First-principles data

V substituting for Si at an undissociated screw dislocation in silicon carbide (F-43m, no. 216) (Burgers vector 1/2⟨110⟩, line along ⟨110⟩, core structure: glide set, reconstructed with a double period, one defect per 12.3 Å of line) was studied in r2SCAN, where its nearest-neighbor distance of V at the dislocation core, charge state 0 equals 1.98 Å, its Löwdin Q(V), core site, charge state 0 equals 1.13 e, its local magnetic moment of V at the dislocation core, charge state 0 (Hirshfeld partitioning) equals 0.97 μ_B, its separation between the most favourable binding site and the centre of the dislocation core in charge state 0 equals 2.0 Å and its excess Voronoi volume, in the undecorated dislocation core, of the lowest-energy site for defect charge 0 equals 9.0 %. V substituting for Ta at a ⟨100⟩ edge dislocation in tantalum (Im-3m, no. 229) (b = ⟨100⟩, line direction ⟨011⟩, slip plane (011), defect spacing of 9.3 Å along the line) was studied in PBEsol, where its V nearest-neighbour distance at the dislocation core equals 2.56 Å, its Löwdin Q(V), core site equals 0.29 e, its distance r from the core center, most stable site equals 1.3 Å and its percentage excess in Voronoi volume at its preferred site in the pristine core equals -9.6 %.